Crystal  Symmetry  Case  Method  Result
CrCo2  Cmcm  (010) surface, 12.8 Å film  PBEsol  mean nearest-neighbor separation 2.404 Å; film thickness t from the outermost nuclear positions 11.29 Å; closest atom–atom distance 2.386 Å
Co<sub>2</sub>Pt<sub>2</sub>NiAl  -  (110) slab, around 8 angstroms thick, outermost aluminum swapped out for boron  PBEsol  mean nearest-neighbor separation 2.334 Å; vertical height h between the lowest and highest atoms 5.693 Å; minimum distance d<sub>min</sub> from a substitution site to any atom in the rest of the slab 1.993 Å
AuAg<sub>2</sub>In  No. 164  (10-10) facet, 13.1 Å thin film  r2SCAN  mean nearest-neighbor separation 2.850 Å; film thickness t from the outermost nuclear positions 11.51 Å; closest atom–atom distance 2.823 Å
NbPt<sub>2</sub>  No. 139  (110) facet, 7.2 Å thin film  r2SCAN  mean nearest-neighbor separation 2.691 Å; film thickness t from the outermost nuclear positions 4.679 Å; closest atom–atom distance 2.681 Å
MgYAuAg  -  (110) slab, around 7 angstroms thick, outermost silver swapped out for indium  PBEsol  mean nearest-neighbor separation 2.872 Å; vertical height h between the lowest and highest atoms 5.838 Å; minimum distance d<sub>min</sub> from a substitution site to any atom in the rest of the slab 2.950 Å
NbNi<sub>2</sub>Sn  -  (110) slab, around 11 angstroms thick, outermost tin swapped out for germanium  PBEsol  mean nearest-neighbor separation 2.529 Å; vertical height h between the lowest and highest atoms 8.781 Å; minimum distance d<sub>min</sub> from a substitution site to any atom in the rest of the slab 2.493 Å
Y<sub>2</sub>PdGe<sub>2</sub>  No. 127  (100) facet, 6.8 Å thin film  r2SCAN  mean nearest-neighbor separation 2.739 Å; film thickness t from the outermost nuclear positions 5.763 Å; closest atom–atom distance 2.555 Å
V<sub>3</sub>B<sub>2</sub>  No. 127  (101) facet, 7.9 Å thin film  r2SCAN  mean nearest-neighbor separation 2.038 Å; film thickness t from the outermost nuclear positions 7.259 Å; closest atom–atom distance 1.741 Å